Compound, System, Method, Magnetic moment enclosed by the atom-centred spheres of the TiO at a simulation time of 12.66 fs [Bohr magnetons], Magnetic moment enclosed by the atom-centred spheres of the TiO at a simulation time of 23.31 fs [Bohr magnetons], Magnetic moment enclosed by the atom-centred spheres of the TiO at a simulation time of 39 fs [Bohr magnetons], Magnetic moment enclosed by the atom-centred spheres of the TiO at a simulation time of 58.65 fs [Bohr magnetons], Magnetic moment enclosed by the atom-centred spheres of the TiO at a simulation time of 86.72 fs [Bohr magnetons], Magnetic moment enclosed by the atom-centred spheres of the TiO at a simulation time of 123.21 fs [Bohr magnetons]
"initially bare TiN(100), then modified (N replaced by 2 O: 1.4 per nm²)", "recoil ejection of TiO from the surface, kick along the outward normal to the group TiO as a whole, which has 4 Ti-N and 1 Ti-O bonds to the surface and whose Ti lies 1.65 Å below the highest atom, 0.71 nm² cell at 0 K, one trajectory after a recoil of 7.51 eV", r²SCAN molecular dynamics, 0.00, 0.59, 0.82, 1.01, 1.09, 1.13